{"formula": "AlN", "sg": "No. 186", "case": "primary knock-on aluminum atom, wurtzite structure, bonded to 4 N, 192-atom cell at 0 K, kicked about 3° off [10-10], 59° from pointing at a bonded neighbour, on a line that passes 0.5 Å from the N atom 3.6 Å ahead, one trajectory after a recoil of 97.2 eV", "xc": "r2SCAN molecular dynamics", "final N_vac(Al)": 1, "final N_vac(N)": 0.00, "residual misplaced atom count (interstitial, shifted or anti-site)": 1, "number of atoms relocated to another lattice site of their own species": 2, "final PKA distance d_final from its starting site [Å]": 4.8}